According to r2SCAN+rVV10//PBE0-D3(BJ), the gas-phase reaction Al(CH3CH(CH3)O)I2 → Al(CH3CHO)I2 + CH3 (remark: not checked against measurements) has a reaction enthalpy at 298 K of 327.5 kJ/mol.
According to scalar-relativistic r2SCAN, an isolated pair of neutral Ne and As atoms (lowest electronic state found, classical scattering by the repulsive part of the potential, by centre-of-mass energy) (remark: not checked against measurements) has a momentum-transfer cross section (at 100 eV) of 2.74 Å², a momentum-transfer cross section (at 300 eV) of 1.65 Å², a momentum-transfer cross section (at 1000 eV) of 0.788 Å² and a momentum-transfer cross section (at 3000 eV) of 0.356 Å².
At the LAK on r2SCAN geometries level, an In atom (bonded to 6 O at 2.15 to 2.27 Å) in amorphous indium gallium zinc oxide with an atomic ratio of In:Ga:Zn = 4:2:3 (no defects, quench #1) (remark: such values missed their lab check, which had only other elements; a learned potential made the glass) shows a quadrupole coupling C_Q of ¹¹⁵In of -132 MHz.
According to PBEsol, the band of the free N-H stretch of weakly hydrogen-bonded NH2 bonded to Hf and Si (one mode per cell) at the reacting site before the step N-HfCl3* + NH3 → N-HfCl2(NH2)* + HCl (earlier: HfCl4 binds at N-H and loses Cl as HCl) on β-Si3N4(0001) with NH2 and NH coverages of 6.0 and 6.0 nm⁻² (cell covering 1.5 square nanometres) (remark: not checked against measurements; rough, from few k-points) has an infrared intensity (per cell, summed over both in-plane directions) of 34 km/mol.
At the r2SCAN level, interstitial S at the asymmetric 52.2° grain boundary (3 -4 0)/(2 -11 10) (Σ75) in bcc Mo (site ranked 1 of 93 from the most stable by a learned potential, 0.67 solute atoms per nm²) shows a shortest S-Mo distance of 2.33 Å, a Bader charge of the S solute of -1.17 e and a Voronoi volume of the S solute of 14.2 Å³.
According to r2SCAN, an O vacancy near the interface of amorphous SiO2 on amorphous InGaZnO4 (model 2) (4.4 Å into the amorphous SiO2 from interface 2, at a site bonded to 2 Si) (remark: one site in one model; the same calculation in HSE06 missed its lab check) has a transition level above valence band of amorphous InGaZnO4 (+2/0) of 0.84 eV.
At the r2SCAN level, B substituting for C at the 30° Shockley partial in C [Fd-3m, cubic] (Burgers vector 1/6⟨112⟩, line along ⟨110⟩, glide plane (111), core structure: glide set, with its core atoms paired along the line, one defect per 10.1 Å of line) (remark: not checked against measurements) shows a transition level above the bulk valence band (0/-1, at the core) of 0.33 eV.
At the a collision-limit estimate on CCSD(T)//PBE0-D3(BJ) level, the gas-phase reaction GeCl(NMe2)3 → Ge(NMe2)3 + Cl (remark: not checked against measurements) shows a log10 of an upper bound on the high-pressure rate constant in s⁻¹ (200 °C) of -28.6, a log10 of an upper bound on the high-pressure rate constant in s⁻¹ (300 °C) of -20.7 and a log10 of an upper bound on the high-pressure rate constant in s⁻¹ (400 °C) of -15.1.
According to optB88-vdW//rev-vdW-DF2, the (100) surface of ZrSi2 [Cmcm] (axes: 3.7 × 14.8 × 3.7 Å) (remark: not checked against measurements) has a surface energy of 1.97 J/m2.
According to one-shot HSE06 on r2SCAN+rVV10 orbitals and geometries, an unsupported ultrathin film of alpha-phase Ga2O3 (corundum, R-3c) consisting of 4 cation layers parallel to (11-20) (hkl relative to a 5.0 Å × 5.0 Å × 13.4 Å cell, unpassivated) (remark: not checked against measurements; it may have no barrier to the lower form; only metastable; the k-mesh can miss a band edge) has an electron affinity (from the bulk band edge, face with the higher vacuum level) of 4.85 eV and an electron affinity (from the bulk band edge, face with the lower vacuum level) of 4.57 eV.
According to rev-vdW-DF2, Mo(CO)6 bound to the silicon-terminated (10-11) face of hexagonal-phase MoSi2 has a Mo-C bond length within the adsorbate of 2.06 Å and a C-O bond length within the adsorbate of 1.15 Å.
At the r2SCAN-D4/SMD//B3LYP-D4 level, the aqueous cleavage of the Zn-O bond of Zn(OH)(H2O)2-OSn(OH)3 (a cluster model of an oxide of In, Ga, Zn or Sn, such as IGZO or ITO) by OH⁻ (3 further explicit waters, etchant at 1 mol/L, hydrolysis) (remark: this method missed its lab check; includes the metal's uptake of water; the metal may hold too few waters; forms with a further bridge, which can be much lower, were left out) shows a Gibbs energy of the reactant complex relative to the separated reactants (25 °C) of -132.2 kJ/mol, a Gibbs energy of the transition state relative to the separated reactants (Zn-O breaks, 25 °C) of -73.9 kJ/mol and a Gibbs energy of the product complex relative to the separated reactants (25 °C) of -86.7 kJ/mol.